MnPd2Al4 [R-3m] (spins ferromagnetic) was studied in HISS, where its theoretical band gap equals 0.00 eV. CoOBr [Pmmn, orthorhombic] was studied in r2SCAN+rVV10, where its bulk modulus equals 58 GPa.